Simulation summary

Q: What does HSE12 give for the (110) surface plane of monoclinic LuNbO₄ (C2/m, monoclinic) (thickness t = 11.3 Å)?
A: The ionization energy is 7.93 eV.